First-principles data

1. PtRuTa2 (100) (I4/mmm), 6.1 Å thick film: HSE06 hybrid DFT calculated band gap 0.00 eV
2. NbBe3 (R-3m), substitutional vanadium impurity at the Nb site (16-fold site), on 1 of 12 sublattice sites: LAK (remark: doubtful: it includes the strain energy of another functional's geometry) substitutional energy 0.08 eV